DFT results

We ran DFT (r2SCAN) on a Ni<sub>C</sub> center in 4H-silicon carbide (4H phase, carbon k position, uncharged) and found that its displacement of Ni from the lattice site is 0.30 Å.